GGA-PBEsol predicts that AuAsTe₄ (space group C2/m) (uniaxial [100] strain of +0.75%) has a longest Au bond length in the first coordination shell of 2.844 Å and an average transverse strain of -0.307 %.